In₇P₃As₃Sb (space group Imm2), neutral Sb on the P site (Sb_P) (site 2 of 3), 28-atom cell, from the pure elements
functional: HSE
remark: doubtful: it includes the strain energy of another functional's geometry
formation energy E_f: 0.39 eV

ScInZnSe3 (space group P21/m), (010) surface, 7.7 Å film
functional: WC
valence band maximum below the vacuum level: 4.90 eV